According to r2SCAN-D4//ωB97X-D3(BJ), the gas-phase dissociative electron attachment e⁻ + ZnEt(NHMe) → Zn(NHMe) + C2H5⁻ (remark: not checked against measurements) has a minimum energy thermochemically required for the reaction at 0 K of 3.15 eV.
According to HSE06, interstitial As in hexagonal molybdenum disilicide (remark: a further charge may be stable; a lower state may be missing; this method missed its lab check) has a highest stable charge state of 0.00 e and a lower end of the stable charge-state range of -1 e.
At the HSE06 level, an O vacancy holding one H in amorphous InGaZnO4 (47 sampled sites that can trap electrons, Fermi level at the conduction band minimum) (remark: a learned potential made the glass; not checked against measurements) shows a fraction of sites with stable charge state +1 of 100 %.
At the rev-vdW-DF2 level, the bond scission of adsorbed SiHCl2 that gives SiCl2* and H* on nickel (111) (remark: the saddle is mainly another motion than the bond's breaking) shows a r(Si···H) of the scissile bond in the transition structure of 1.50 Å, a transition-state imaginary-mode wavenumber with immobile slab atoms, sign dropped of 27 cm-1, a Bader charge on the adsorbate in the transition state (net) of -0.04 e and an E_ZPE(TS) − E_ZPE(IS) of -0.01 eV.
At the PBEsol on HSE06 geometries level, interstitial Ti in 4H-silicon carbide (4H polytype, charge +1, spin 3/2, about C3v symmetry, nucleus: Si with 4 C at 1.86 to 1.97 Å and 1 Ti at 2.47 Å, 2.47 Å from the atom with the most spin, mean of 3 alike) (remark: the isotropic part lacks core polarization) shows a ²⁹Si a_iso of 3.05 MHz and an anisotropic HF interaction constant b for ²⁹Si (defined by A∥ = a + 2b) of 0.33 MHz.
According to PBEsol ΔSCF on r2SCAN+rVV10 geometries, a surface Hf atom (bonded to 6 O, and to N of the adsorbate; 3.2 Å below the adsorbate-free surface's top heavy atom) beside intact adsorbed HNMe2 on amorphous HfO2 bearing 6.7 OH groups per square nanometer (coverage 0.84 per nm²) (remark: its lab check passed, but had no case like this; one small patch, and a learned potential made the glass; its calibration, in a metal, may not carry over; less sure for a transition metal in a compound) has a Hf 4f7/2 BE (vs. E_vac of the adsorbate-free surface, one-point calibration to experiment) of 20.35 eV.
According to r2SCAN+rVV10, single Al atom on free-standing ML 1H-MoSe2 with one empty Se column (where it lands, in a periodic sheet of 79 atoms) has a HOMO energy relative to the vacuum level on the atom's side of -5.07 eV and a LUMO level, with the atom-side vacuum level as zero of -4.52 eV.
At the r2SCAN-D4//ωB97X-D3(BJ) level, the protonolysis reaction HfF4(g) + CH3OH(g) → Hf(CH3O)F3(g) + HF(g) (remark: the same calculation in ωB97M-V missed its lab check on transition metals' reaction enthalpies) shows an enthalpy change of the reaction at 298 K of 33.6 kJ mol⁻¹.
According to RPBE, Pd2B [Pnnm, No. 58] (remark: not checked against measurements) has an electron-phonon coupling constant λ of 0.317, a transport electron-phonon coupling constant λ_tr along a of 0.320, a b-axis transport EPC constant of 0.341, a transport EPC constant λ_tr (c axis) of 0.350 and an Allen-Dynes logarithmic average phonon frequency of 13.6 meV.
At the B2GP-PLYP-D3(BJ)//ωB97X-D3(BJ) level, the appearance of H⁺ from gaseous AlH2(OH) under electron impact (co-products: AlH(OH) + 2 e⁻) (remark: not checked against measurements) shows a minimum energy thermochemically required for the reaction at 0 K of 17.08 eV.
At the transition-state theory on ωB97M-V//r2SCAN+rVV10 level, bis(ethylcyclopentadienyl)ruthenium adsorbed on a full inhibitor layer of benzotriazole (bound by benzotriazole + OH* → C6H4N3* + H2O; 2.1 per nm²), less one molecule per cell, on amorphous SiO2 surface bearing 4.1 OH groups per nm² (1.45 nm² cell) (remark: not checked against measurements; a better pose may have been missed; one patch of a glass that a learned potential made; the reference layer relaxed to a lower form; the slab has a lower form; with estimated vibrations) shows an activation energy for molecular desorption from the Arrhenius equation at 250 °C of 0.89 eV, a log10 of the rate constant for non-dissociative desorption in s⁻¹ at 150 °C of 7.6, a log10 of the rate constant for non-dissociative desorption in s⁻¹ at 250 °C of 9.6 and a log10 of the rate constant for non-dissociative desorption in s⁻¹ at 350 °C of 11.0.
At the CCSD(T)//ωB97X-D3(BJ) level, O atom elimination from AsO2F upon gas-phase electron capture to leave the AsOF⁻ anion (remark: not checked against measurements) shows a minimum energy thermochemically required for the reaction at 0 K of 1.51 eV.
At the ωB97M-V/SMD//B3LYP-D4 level, the second transition state in the aqueous oxidation of the In-Sb bond of In(OH)2(H2O)-SbH2 (a cluster model of InSb) by H2O2 (3 further explicit waters, etchant at 1 mol/L, multistep oxidation; at this point: Sb-O forms, In-Sb breaks, O-O breaks and H transfer) (remark: probably too high, as this functional overestimates saddles with a long O-O bond) shows a bond order (Wiberg) of the In–Sb linkage to the departing fragment of 0.61, an IAO partial charge of the central In of 1.35 e and a q_IAO(leaving Sb) of 0.21 e.
At the HSE06 level, Ga-site Re in gallium nitride (GaN) (in its lowest form at each charge) (remark: not checked against measurements) shows a relaxation volume in charge state 0 of 4.2 Å3, a strain derivative of the formation energy in charge state 0 under tensile biaxial strain in the (001) plane of -120 meV/% and a strain coefficient of the formation energy for uniaxial stress along [100], tension positive, charge state q = 0 of -41 meV/%.
At the r2SCAN level, layered hexagonal (held flat) AlN with Zn on 12.5% of the cation sites and Mo on 4.17% of the cation sites (stress-free, one quasi-random Al40Zn6Mo2N48 cell) (remark: not checked against measurements) shows a unit-cell parameter a of 3.312 Å and a lattice constant c of 4.261 Å.
According to LDA, Hf/C co-substituted wurtzite Al0.75Sc0.25N (8.33% of cation sites Hf, 8.33% of anion sites C) (stress-free, one quasi-random Al32Sc12Hf4C4N44 cell) has an ε_11^S (static, ⊥ c) of 10.32 and a c-axis static dielectric constant, strain-clamped of 16.52.